## Fe3Co in P4/mmm
r2SCAN meta-GGA results
bulk modulus K: 199 GPa